First-principles data

Calculations on elpasolite Cs₂KYbF₆ with r2SCAN meta-GGA yield a formation energy of -3.5 eV per atom.
Experimentally, SnS2 (berndtite, P-3m1) has a formation enthalpy of -149.8 kJ/mol (298 K). Calculations on SnS₂ [#166] with r2SCAN+rVV10 yield a formation energy of -0.5 eV per atom.
With r2SCAN meta-GGA, we obtain for Hf2Al6Si [C2/m] a formation energy of -0.3 eV per atom.
Calculations on Gd₄Zr₃O₁₂ [#2] with r2SCAN meta-GGA yield a formation energy of -3.8 eV per atom.